First-principles data

[HSE] Rb2TiBr4I2 [C2/m], (010) surface, 15.0 Å film: ionisation energy = 6.74 eV
[r2SCAN+rVV10] (010) Pb6S2SeTe3 surface [C2/m], 13.2 Å slab: ionisation energy = 4.83 eV
[r²SCAN] (110) K2LiGaAs2 surface [Cmce], 9.6 Å slab: ionisation energy = 3.36 eV
[r²SCAN] LaCN2F, (110)-oriented slab, roughly 13 angstroms thick, using the ordered phase's crystallographic axes, outermost fluorine atoms replaced by hydrogen: ionisation energy = 5.47 eV